DFT results

crystal  symmetry  case  theory  remark  result  expt.
Ba2Pt3PdGa4  C222  neutral Pd-on-Ga antisite (site 1 of 3), 30-atom cell  DFT (r2SCAN)  -  density of states within about 0.4 eV of the Fermi level 0.478 states/eV per atom  -
La2Rh4AgAs3  P-4m2  neutral Rh vacancy (site 2 of 3), 30-atom cell, from the pure elements  MACE-MPA-0 (machine-learned potential)  -  formation energy 1.40 eV  -
Sc2TeS  P63/mmc  (11-20) surface, 9.5 Å film  DFT (r2SCAN)  -  work function 3.27 eV  -
CaZnSbH  R3m  Sn substituting for Sb, 12.5% Sn  TASK  doubtful: the moment doesn't fit the electron count, so bands are partly filled on this k-mesh  calculated widest gap near the Fermi level 0.707 eV; calculated gap between filled and empty levels 0.000 eV  -
trigonal MnRaTeO6  P312  -  mBEEF  -  calculated widest gap near the Fermi level 2.152 eV; calculated gap between filled and empty levels 2.152 eV  -
tetragonal Pd9MnCa2  P4/mmm  neutral point defect V(Ca), 24-atom cell  PBEsol+DMFT  -  largest lasting moment of a d shell in the paramagnet 4.133 μB; largest instantaneous moment of a d shell 4.205 μB  -
monoclinic BiSc2SbTe6  Cm  2D sheet, 1 layer  r²SCAN+rVV10  doubtful: it includes the strain energy of another functional's geometry  formation energy -0.75 eV per atom  -
tetragonal AlTlLi2Se4  I-4  neutral point defect V(Li) (site 2 of 2), 32-atom cell  DFT (PBEsol)  -  net spin moment of the cell 0.975 μB; largest spin moment on one atom 0.120 μB  -
delafossite CuLaO2  R-3m  point defect As(Cu), 1 in 8  DFT (r2SCAN)  -  net spin moment of the cell 2 μB  -
Ta3B2  -  thin (101)-oriented layer, about 9 Å thick  DFT (r2SCAN)  -  density of states within about 0.2 eV of the Fermi level 0.452 states/eV per atom  -
trigonal Zr2Hf3S9Se  P3m1  point defect Cl(S) (site 7 of 9), 1 in 27  RS-DDH  -  calculated gap between filled and empty levels 0.000 eV  -
trigonal PtSeTe  P3m1  neutral point defect V(Se) (site 2 of 4), 36-atom cell  hybrid DFT (HSE06)  -  density of states within about 0.4 eV of the Fermi level 0.305 states/eV per atom  -
monoclinic Fe3Mn2  C2/m  -  DFT (r2SCAN)  -  largest spin moment on one atom 2.581 μB  -
cubic Ni3CoIr4Zr4Hf4  P-43m  -  SevenNet-l3i5 (machine-learned potential)  -  volume 17.2 Å³ per atom  -
monoclinic GaAu6Mg5  C2/m  neutral point defect Mg(Au) (next to 6 Au, 1 Ga and 7 Mg), 24-atom cell  mBEEF  doubtful  density of states within about 0.4 eV of the Fermi level 0.308 states/eV per atom  -
monoclinic Ni3Sb2As2  P21/c  (010) facet, 6.4 Å film  BEEF-vdW  -  work function 4.90 eV  -
Mo4As3P  Pm  neutral P vacancy, 32-atom cell, from the pure elements  r²SCAN+SOC  doubtful: it includes the strain energy of another functional's geometry  formation energy 3.56 eV  -
orthorhombic Cd3Mg2Se2Te3  Imm2  (100) facet, 4.5 Å film  hybrid DFT (HSE06)  -  surface energy 0.25 J/m²  -
TaSiP  -  (100) film, about 8 Å thick (on the ordered crystal's own axes), with V for the outermost Ta  DFT (PBEsol)  -  magnetic moment 0.06 μB per atom  -
ScPtAgIn  F-43m  (110) surface, 7.0 Å film  r²SCAN+SOC  -  work function 4.22 eV  -
La2Pd5P2  P4/mmm  neutral P interstitial, 36-atom cell  optB88-vdW  -  density of states within about 0.4 eV of the Fermi level 0.324 states/eV per atom  -
MoPd2  R-3m  (0001) surface, 13.5 Å film  DFT (PBEsol)  -  density of states within about 0.2 eV of the Fermi level 1.085 states/eV per atom  -
YMnPdSi2  I-4m2  (100) surface, 8.0 Å film  DFT (r2SCAN)  -  mean distance to the nearest neighbour 2.497 Å; distance between the film's outermost nuclei 6.484 Å; shortest distance between two atoms 2.304 Å  -
ZrCo3B2  R-3m  V substituting for Zr (site 1 of 2), 1 in 6  DFT (r2SCAN)  -  density of states within about 0.4 eV of the Fermi level 0.479 states/eV per atom; spin polarisation near the Fermi level 2.54 %; net spin moment of the cell 1.058 μB; largest spin moment on one atom 1.392 μB  -
hexagonal GaHf4GeC2  P-6m2  (11-20) facet, 8.2 Å film  hybrid DFT (HSE06)  -  density of states within about 0.2 eV of the Fermi level 0.486 states/eV per atom  -
monoclinic Al5InAs6  C2  neutral point defect As(In), 48-atom cell, from the pure elements  hybrid DFT (HSE06)  -  formation energy 2.10 eV  -
orthorhombic Ni5Fe  Amm2  neutral point defect Fe(Ni) (site 3 of 5), 36-atom cell, Fe-rich  PET-OMat-S (machine-learned potential)  -  formation energy -0.16 eV  -
monoclinic SnCd4S4Se  Cm  neutral point defect V(S) (site 3 of 4), 30-atom cell  DFT (PBEsol)  -  density of states within about 0.4 eV of the Fermi level 0.159 states/eV per atom  -
monoclinic GaAu2Te3  Cc  (010) facet, 6.6 Å film  DFT (PBEsol)  -  density of states within about 0.2 eV of the Fermi level 0.481 states/eV per atom  -
orthorhombic SrHN  Cmcm  -  HISS  -  calculated band gap 2.99 eV  -
orthorhombic Pt5Ti5Ge2Si3  Imm2  neutral point defect Ge(Si) (site 2 of 2), 30-atom cell  DFT (r2SCAN)  -  calculated widest gap near the Fermi level 1.101 eV; calculated gap between filled and empty levels 1.101 eV  -
cubic Cu3Pt  Pm-3m  -  DFT (r2SCAN)  -  lattice constant a 3.688 Å  a = 3.682 Å (ordered Cu3Au type)